hydroxylated (101) face of α-cristobalite SiO2 with 4.9 OH nm⁻² present as single silanols, band of the Si-O stretch of O bonded to Hf and Si (mixed with the Hf-O stretch of O bonded to Hf and Si; one mode per cell) at the reacting site after the step O-HfCl3* + H2O → O-HfCl2(OH)* + HCl (earlier: HfCl4 binds at O-H and loses Cl as HCl), simulation cell of 1.6 nm²; GGA-PBEsol (remark: not checked against measurements; the product may have lower forms; rough, from few k-points); in-plane infrared intensity I_x + I_y per cell 460 km/mol
β-Si3N4(0001) surface terminated with 6.0 NH2 and 6.0 NH per nm², band of the antisymmetric Si-N stretch of NH bonded to two Si (one mode per cell) at the reacting site before the step N-H* + Hf(OMe)4 → N-Hf(OMe)3* + MeOH, simulation cell of 1.5 nm²; GGA-PBEsol (remark: not checked against measurements; less sure, as it couples to atoms that were held; rough, from few k-points); in-plane infrared intensity I_x + I_y per cell 390 km/mol
H-covered Si(110), band of the Si-H stretch of SiH bonded to Ge and two Si (one mode per cell) at the reacting site after the step H* + H* → H2(g) (at two bonded surface atoms (Si-H and Ge-H)), 1.3 nm² cell; GGA-PBEsol (remark: not checked against measurements; the product may have lower forms); absolute IR intensity A per cell (E-field perpendicular to the surface) 8.6 km/mol